DFT results

With PBEsol on HSE06 geometries, we obtain for Sc on Si's site in 4H-SiC in P63mc (4H polytype, charge 0, spin 1/2, on the quasi-cubic site of Si, about Cs symmetry, nucleus: Si with 4 C at 1.86 to 1.89 Å, 4.5 Å from the atom with the most spin, mean of 2 alike) (remark: rough, as it's sensitive to the k-mesh; the isotropic part lacks core polarization) a ²⁹Si isotropic hyperfine coupling constant of 1.81 MHz and a ²⁹Si anisotropic hyperfine parameter b (with A∥ = a + 2b) of -2.16 MHz. With r2SCAN on HSE06 geometries, we obtain for a complex of a substitutional tellurium atom and a substitutional antimony atom in Si (charge 0, spin 1/2, about C3v symmetry, nucleus: Si with 3 Si at 2.33 to 2.34 Å and 1 Te at 2.57 Å, with the most spin, mean of 3 alike) (remark: the cell is far too small for this state; the isotropic part lacks core polarization) a ²⁹Si isotropic hyperfine coupling constant of -19.0 MHz and a ²⁹Si anisotropic hyperfine parameter b (with A∥ = a + 2b) of -10.4 MHz.